Calculated properties

rev-vdW-DF2//r2SCAN+rVV10 predicts that GaCl3 adsorbed on the hydroxylated monoclinic HfO2 (-111) surface (2.3 terminal OH/nm² and 2.3 bridging OH/nm²) (0.76 intact molecules per nm²) (remark: not checked against measurements; counts from the monomer, though the vapour can be largely dimers) has an E_ads (negative for stable adsorption) of -2.28 eV.

DFT-r2SCAN gives an Ga3≡N• dangling bond near the Si3N4/polar Al0.25Ga0.75N interfaces (0.9 Å into the Al0.25Ga0.75N from interface 2, the N face, (000-1), of Al0.25Ga0.75N against Si3N4, total charge 0, reaction: N• + H2 → N-H + H) (remark: one path at one site in one model; the released atom ends up bonded, not free; not checked against measurements) an E_TS − E(DB⁰) − E(H2, gas) of 0.80 eV, a FS energy referenced to the separated reactants, neutral dangling bond and gas-phase H2 of -0.27 eV and a reaction energy referenced to isolated reactants, with the products fully separated of 0.07 eV.

HSE06 on r2SCAN geometries gives an O atom (bonded to 3 In and 1 Zn at 1.99 to 2.40 Å) in amorphous InGaZnO4 of low density (5.24 g/cm³) (defect-free, quenched sample 7) (remark: such values missed their lab check; a learned potential made the glass; the sign means little, as η is near 1) a ¹⁷O quadrupolar coupling constant C_Q of 3.53 MHz.

r2SCAN with semicore states predicts that an O atom (bonded to 2 In and 2 Ga at 1.87 to 2.33 Å) in a-InGaO (In:Ga = 1:1) (pristine, quenched model 4) (remark: such values missed their lab check; a learned potential made the glass) has a ¹⁷O quadrupolar coupling constant C_Q of -2.34 MHz.

harmonic transition-state theory on r2SCAN+rVV10//rev-vdW-DF2 gives the reaction Ru(acac)2(CO)* → Ru(acac)(CO)* + acac* on Al-terminated RuAl(100) (acac: acetylacetonate) (remark: the same calculation in rev-vdW-DF2 missed its lab check on barriers; no saddle was found on the path) a 200 °C forward rate constant, log10(k/s⁻¹) of 7.7, a 300 °C forward rate constant, log10(k/s⁻¹) of 8.6, a 400 °C forward rate constant, log10(k/s⁻¹) of 9.3 and a log10(k_rev/s⁻¹) at 300 °C, per site at unit coverages of 8.9.

rev-vdW-DF2 gives the band of the Si-O stretch of O bonded to Hf and Si (the lower in wavenumber of 2 such; one mode per cell) at the reacting site after the step O-H* + O-Hf(C5H5)(NMe2)2* → (O)2Hf(C5H5)(NMe2)* + HNMe2 (earlier: HfCp(NMe2)3 binds at O-H and loses NMe2 as HNMe2) on OH-terminated amorphous SiO2 (4.1 OH nm⁻²) (lateral cell size 1.5 nm²) (remark: such values missed their lab check in r2SCAN+rVV10; one small patch, and a learned potential made the glass; the product may have lower forms) a harmonic vibrational frequency of 895 cm-1.

rev-vdW-DF2 gives surface decomposition of CH3Br* to CH3* + Br* on the Si termination of tetragonal-phase MoSi2(112) a C-Br bond length in the transition state (breaking bond) of 2.39 Å, a magnitude of the imaginary frequency at the transition state in the rigid-slab approximation of 332 cm-1, a net Bader charge on the adsorbate in the activated complex of -0.23 e and a ZPE difference between transition state and initial state of -0.05 eV.

scalar-relativistic Hartree-Fock gives an isolated neutral Si–Nb atom pair (lowest electronic state found, relative to the separated-atom limit) (remark: not checked against measurements) a pair interaction energy at an interatomic distance of 1.8 Å of 3.086 eV and a pair interaction energy at an interatomic distance of 2 Å of 0.662 eV.

ωB97M-V//ωB97X-D3(BJ) predicts that the gas-phase dissociation SnEt3Cl⁻ → SnEt2Cl + C2H5⁻ (remark: not checked against measurements) has a dissociation energy (T = 0 K) of 3.18 eV.

transition-state theory on optB88-vdW//r2SCAN+rVV10 predicts that MoCl5 adsorbed on a full inhibitor layer of trimethoxy(propyl)silane (bound by Si(nPr)(OMe)3 + H* → SiC5H13O2* + CH4O; 2.0 per nm²) on amorphous TiO2 with 4.1 OH per nm² (1.46 nm² cell, gas at 10 Pa) (remark: not checked against measurements; one patch of a glass that a learned potential made; with estimated vibrations) has a log10 of the fractional coverage of physisorbed or chemisorbed intact molecules in equilibrium with the gas at 400 °C, not counting reactions of -6.3.

transition-state theory on optB88-vdW//r2SCAN+rVV10 predicts that the reaction [C4H12NSi]H* + Hf(NMe2)4 → [C4H12NSi]Hf(NMe2)3* + HNMe2 (Hf(NMe2)4 = tetrakis(dimethylamido)hafnium) at a full inhibitor layer of bis(dimethylamino)dimethylsilane (bound by SiMe2(NMe2)2 + 2 H* → SiC4H13N* + C2H7N; 2.0 per nm²) on model native oxide of W: a-WO3, 4.1 OH nm⁻² (1.46 nm² slab cell, gas phase at 10 Pa) (remark: not checked against measurements; a structure isn't fully relaxed; from a constrained structure, not a true saddle; one patch of a glass that a learned potential made; other bonds change too; the reference layer relaxed to a lower form; with estimated vibrations) has a common logarithm of the rate coefficient for the reverse process (per second) at 250 °C of -4.9 and a log10 of the fraction of impinging molecules that react at 250 °C of -15.7.

r2SCAN + Landauer transport gives the hcp Ru(0001) / D513 Pd2Al3(11-20) junction (listed from the bottom up, matched at 12:2 surface cells, strained by up to 2.4%, close-packed rows parallel) (remark: this method missed its lab check on sharp joins of pure metals; an idealized interface) a specific resistance of 2.37 fΩ m², an average reflection probability R for electrons incident from the lower Ru side of 83.4 %, a mean electron reflection probability, upper Pd2Al3 side of 48.8 % and a ballistic Landauer conductance per unit area of 0.2790 ×10¹⁵ S/m².

ωB97M-V/C-PCM//B3LYP-D4 with no outer waters and a literature proton hydration energy gives the deprotonation of C6H14NO4⁺ to C6H13NO4 and H⁺ in aqueous solution (ligand, in any protonation state: bicinate) (remark: the same calculation in ωB97M-V/SMD missed its lab check) an acid dissociation constant (pKa) at 25 °C of -1.4.

rev-vdW-DF2 gives In substituting for W in free-standing monolayer 2H-WS2 (remark: not checked against measurements) a formation energy when neutral (from solid In and bcc W) of 5.32 eV.

scalar-relativistic PBE0 predicts that an isolated neutral S–Cl atom pair (lowest electronic state found, relative to the separated-atom limit) (remark: not checked against measurements) has a pair interaction energy at an interatomic distance of 1.6 Å of -0.228 eV and a pair interaction energy at an interatomic distance of 1.8 Å of -2.652 eV.

r2SCAN with HSE06 band edges predicts that a silver substitutional on tin in zinc orthostannate (Zn2SnO4) (space group P4122) (under the most favourable growth conditions for the dopant, Δμ_Ag = 0 eV and Δμ_Sn = -3.41 eV relative to the elemental phases) (remark: not checked against measurements) has a formation energy E_f of the defect with charge +1 for a Fermi level at the top of the valence band of 1.69 eV, a formation energy E_f of the defect with charge 0 for a Fermi level at the top of the valence band of 2.96 eV, a formation energy E_f of the defect with charge -1 for a Fermi level at the top of the valence band of 4.86 eV, a formation energy E_f of the defect with charge -2 for a Fermi level at the top of the valence band of 7.81 eV and a defect formation enthalpy with the Fermi energy at midgap of 2.96 eV.

DFT-PBEsol gives wz-Al0.75Sc0.25N with a cation-site Y concentration of 8.33% ((0001)-oriented film at 0% biaxial strain, single Al32Sc12Y4N48 special quasirandom structure, monodomain) (remark: the same calculation in r2SCAN+rVV10 missed its lab check) an effective piezoelectric coefficient d33,f of a clamped film along the film normal of 12.61 pm/V.

rev-vdW-DF2 predicts that the band of the Ge-H stretch of GeH bonded to three Si (one mode per cell) at the reacting site before the step Cl* + H* → HCl(g) (at neighbouring atoms of two dimers in one row (Ge-Cl and Ge-H)) on otherwise unpassivated Si(001)-2×1 surface (lateral cell size 2.4 nm²) has an average length of the bonds undergoing the stretching vibration of 1.546 Å.

DFT-r2SCAN gives an arsenic substitutional on oxygen in bixbyite indium oxide (charge +1, atom: In with 4 O at 2.08 to 2.18 Å and 1 As at 2.40 Å, 2.4 Å from the defect) a ground-state q_Bader(In) of 1.62 e and a Bader charge difference Δq of In (defective minus pristine crystal) of -0.31 e.

transition-state theory on RPBE//r2SCAN+rVV10 gives the reaction SiH4(g) → SiH3* + H* (dissociative adsorption) at the two atoms of one dimer (bare Ge and bare Ge) on otherwise H-passivated Ge(001)-2×1 surface (2.56 nm² slab cell) (remark: r2SCAN+rVV10 missed its lab check on barriers) a log10 of the rate in s⁻¹ per unoccupied site for gas-phase reactant at 1 Torr crossing the barrier at 300 °C of -3.5, a log10 of the rate in s⁻¹ per unoccupied site for gas-phase reactant at 1 Torr crossing the barrier at 400 °C of -2.5 and a log10 of the rate in s⁻¹ per unoccupied site for gas-phase reactant at 1 Torr crossing the barrier at 500 °C of -1.7.

transition-state theory on rev-vdW-DF2//r2SCAN+rVV10 gives MoCl5 adsorbed on a full inhibitor layer of benzenethiol (bound by PhSH → C6H5* + S* + ½ H2; 2.0 per nm²) on bare molybdenum(110) (lateral cell area: 1.54 nm²) (remark: not checked against measurements; with estimated vibrations) an Arrhenius parameter E_a of molecular desorption at 400 °C of 2.00 eV, a log10 of the rate constant for non-dissociative desorption in s⁻¹ at 250 °C of -1.3, a log10 of the rate constant for non-dissociative desorption in s⁻¹ at 400 °C of 3.1 and a log10 of the rate constant for non-dissociative desorption in s⁻¹ at 550 °C of 5.8.

r2SCAN with semicore states gives an O atom (bonded to 1 In and 2 Ga at 1.85 to 2.08 Å) in amorphous In-Ga-Zn oxide (In:Ga:Zn = 1:2:1) (defect-free, quenched sample 3) (remark: such values missed their lab check; a learned potential made the glass) a ¹⁷O quadrupolar coupling constant C_Q of 4.84 MHz.

transition-state theory on r2SCAN+rVV10 predicts that the reaction Hf(NMe2)4 → C8H23HfN4* + H* (by C-H scission; Hf(NMe2)4 = tetrakis(dimethylamido)hafnium) at a full inhibitor layer of diethyl sulfide (bound by Et2S → C4H9S* + ½ H2; 2.7 per nm²) on bare Cu(111) (1.48 nm² cell, gas at 10 Pa) (remark: not checked against measurements; the inhibitors move aside, over an unknown barrier; with estimated vibrations) has an Arrhenius activation energy for reaction from the adsorbed state (250 °C) of 1.51 eV, a lg(A/s⁻¹) for the forward reaction of the adsorbed reactant, T = 250 °C of 9.9, a log10 of the rate constant from the adsorbed state in s⁻¹ at 250 °C of -4.7 and a log10 of the fraction of impinging molecules that react at 250 °C of -17.6.

r2SCAN+rVV10 predicts that a neutral Sn atom on Si's site in Si(110):H (periodic cell with a 1.25 nm² cross section) has a Hirshfeld charge of the Sn atom (in the top atomic layer) of 0.16 e, a Hirshfeld charge of the Sn atom (in the second atomic layer) of 0.09 e, a Hirshfeld charge of the Sn atom (in the third atomic layer) of 0.08 e, a Hirshfeld charge of the Sn atom (in the fourth atomic layer) of 0.08 e and a Hirshfeld charge of the Sn atom (in the sixth atomic layer) of 0.08 e.

LAK + Boltzmann transport with a constant mean free path gives CdHg2 (space group I4/mmm) (crystal structure from r2SCAN) (remark: the same calculation in r2SCAN missed its lab check; the lattice has imaginary phonons at 295 K in one or more functionals; the mean Hall coefficient's sign depends on the scattering that is assumed) an ordinary low-field Hall coefficient R_H for B ∥ a at 295 K (negative for electrons) of 0.566 ×10⁻¹⁰ m³/C, an ordinary weak-field Hall coefficient at 295 K with the field along the c axis (negative for electron-like carriers) of 0.429 ×10⁻¹⁰ m³/C and an ordinary Hall effect (OHE) coefficient averaged over orientations at 295 K (weak field, negative for electrons) of 0.520 ×10⁻¹⁰ m³/C.

DFT-PBEsol gives pseudomorphic platinum on aluminum (110) (remark: the same calculation in r2SCAN+rVV10 missed its lab check on wetting; the program warned about an electronic state; the first layer mixes with or tears the substrate; includes a change of the substrate itself) an adsorption energy per atom of the first monolayer, free-atom reference (positive = exothermic) of 8.44 eV.

DFT-PBEsol predicts that monoclinic P21/c Hf0.5Zr0.5O2 co-doped with Gd (12.5%) and Nb (12.5%) on the cation sublattice (zero stress, one Hf12Zr12Gd4Nb4O64 special quasirandom structure (SQS)) (remark: not checked against measurements) has a one third of the trace of the optical dielectric tensor of 5.31.

LAK gives AgLi2Sn (space group F-43m) (remark: not checked against measurements) a G/A (ballistic) across (001) of 0.611 ×10¹⁵ S/m², a G/A (ballistic) across (110) of 0.610 ×10¹⁵ S/m², a G/A (ballistic) across (111) of 0.626 ×10¹⁵ S/m² and an orientation-averaged ballistic conductance per unit area of 0.616 ×10¹⁵ S/m².

HISS predicts that O-vacancy defect near the interface of an amorphous HfO2 film on amorphous InGaZnO4 (distance to interface 2 = 0.1 Å, in a-InGaZnO4, neighbors 2 × Hf, 1 × In, 1 × Zn, E_F − E_VBM(a-InGaZnO4) = 0, μ from the O2 molecule) (remark: one site in one model; a nearby site is lower; a lower state of another sort isn't counted; a lower structure may be missing; not checked against measurements) has a defect formation energy in charge state +2 of -3.16 eV.

B2GP-PLYP-D3(BJ)//ωB97X-D3(BJ) predicts that the gas-phase dissociative electron attachment e⁻ + PCl2(SMe) → PCl2 + SMe⁻ (remark: not checked against measurements) has a 0 K thermochemical limit for the reaction of 0.89 eV.

r2SCAN + a Boltzmann-Landauer line model predicts that a polycrystalline fcc Ag interconnect line with a 1 nm nonconducting liner (aspect ratio 2, 295 K, diffuse walls, grain length = line width) (remark: not checked against measurements; some of the line model's inputs missed their lab checks; the grain boundaries' resistance may not be converged; the grain boundaries' resistance may depend on the cell) has a per-length wire resistance in a 8 nm wide trench of 1570 Ω/μm, a per-length wire resistance in a 10 nm wide trench of 735 Ω/μm, a per-length wire resistance in a 15 nm wide trench of 203 Ω/μm, a per-length wire resistance in a 20 nm wide trench of 86.2 Ω/μm, a per-length wire resistance in a 50 nm wide trench of 7.02 Ω/μm and a per-length wire resistance in a 12 nm wide trench of 407 Ω/μm.

r2SCAN with a full core hole predicts that an O atom (neighbours Ga at 1.85 Å (which has 4 O), Zn at 2.01 Å (4 O), Zn at 2.04 Å (3 O), Zn at 2.29 Å (4 O); 3.11 Å from the defect) at an O vacancy (charge 0; the missing O was bonded to 1 In and 2 Zn; nearest metals Zn at 1.6 Å, Zn at 1.7 Å, In at 1.9 Å, Zn at 3.0 Å and Zn at 3.0 Å) in amorphous In-Ga-Zn oxide (In:Ga:Zn = 1:3:6) (1 eV broadening, energy scale calibrated to ZnO's measured peak) (remark: such values missed their lab check; a learned potential made the glass) has an O K-edge absorption onset at a cross section of 0.25 Mb of 532.02 eV, a center of mass of the O K-edge XAS spectrum between 528 and 548 eV of 538.60 eV, an O K-edge XAS peak position (1st of 3 peaks) of 534.5 eV, an O K-edge NEXAFS peak energy (2nd peak out of 3) of 536.2 eV and an O K-edge XANES peak position (peak 3 of 3) of 544.1 eV.